First-principles data

At the r2SCAN+rVV10 with HSE06 band edges level, P on S's site in anorpiment (As2S3) in P-1 (site 2i at 0.31 0.78 0.62) shows a charge-state transition level (0/+1) referenced to the VBM of 0.87 eV, a charge-state transition level (0/+1) under the CBM of 1.77 eV, a charge-state transition level (-1/0) referenced to the VBM of 1.18 eV and a charge-state transition level (-1/0) under the CBM of 1.46 eV.

At the r2SCAN+rVV10 with HSE06 band edges level, the Cd_Te defect in cadmium beryllium telluride (CdBeTe2) in #122 shows a charge-state transition level (-2/-1) referenced to the VBM of 2.35 eV and a charge-state transition level (-2/-1) under the CBM of 0.38 eV.

At the HSE06 level, the S_N-C_Ga complex in wurtzite GaN in #186 shows a charge-state transition level (+1/+2) referenced to the VBM of 2.48 eV and a charge-state transition level (+1/+2) under the CBM of 0.71 eV.

At the HSE06 level, In on Cd's site in CdZnTe2 in P3m1 shows a charge-state transition level (0/+1) referenced to the VBM of 1.67 eV and a charge-state transition level (0/+1) under the CBM of 0.02 eV.